{"formula": "AgRhTeO6", "sg": "P-31c", "xc": "r2SCAN meta-GGA", "magnetic moment per atom [μ_B/atom]": 0.00}
{"formula": "LaMnCoSi2", "sg": "I-4m2", "xc": "r2SCAN meta-GGA", "magnetic moment per atom [μ_B/atom]": 0.00}
{"formula": "MgCo4In6", "sg": "I-42m", "xc": "r2SCAN meta-GGA", "magnetic moment per atom [μ_B/atom]": 0.00}
{"formula": "Ba2CaCeGd2Cu2Ti2O14", "sg": "P4mm", "xc": "r²SCAN+U", "magnetic moment per atom [μ_B/atom]": 0.00}
{"formula": "Y2MnPt9", "sg": "P4/mmm", "xc": "r2SCAN meta-GGA", "magnetic moment per atom [μ_B/atom]": 0.41}
{"formula": "Y3MnC3", "sg": "Cmcm", "xc": "r2SCAN meta-GGA", "magnetic moment per atom [μ_B/atom]": 0.00}
{"formula": "KBeMnSe3", "sg": "Cmcm", "xc": "r2SCAN meta-GGA", "magnetic moment per atom [μ_B/atom]": 0.00}
{"formula": "Fe3Zn10", "sg": "Fmm2", "xc": "r2SCAN meta-GGA", "magnetic moment per atom [μ_B/atom]": 0.55}
{"formula": "C18H38FeN14Ni", "sg": "P-1", "xc": "r²SCAN+rVV10", "magnetic moment per atom [μ_B/atom]": 0.03}
{"formula": "Na4U3ZrN8", "sg": "R-3m", "xc": "r2SCAN meta-GGA", "magnetic moment per atom [μ_B/atom]": 0.00}
{"formula": "Li2MnBr6", "sg": "P-31m", "xc": "r²SCAN+U+rVV10", "magnetic moment per atom [μ_B/atom]": 0.33}
{"formula": "SrFe2Cl8", "sg": "C2/c", "xc": "r²SCAN+U+rVV10", "magnetic moment per atom [μ_B/atom]": 0.00}
{"formula": "Ti6AgBi", "sg": "Amm2", "xc": "r2SCAN meta-GGA", "magnetic moment per atom [μ_B/atom]": 0.00}
{"formula": "Na3CaEu2BiSb2", "sg": "Amm2", "xc": "r²SCAN+rVV10", "magnetic moment per atom [μ_B/atom]": 0.00}
{"formula": "Mg30MnAlO32", "sg": "P4/mmm", "xc": "r²SCAN+U", "magnetic moment per atom [μ_B/atom]": 0.06}
{"formula": "Na2PuF8", "sg": "I4/mmm", "xc": "r2SCAN meta-GGA", "magnetic moment per atom [μ_B/atom]": 0.18}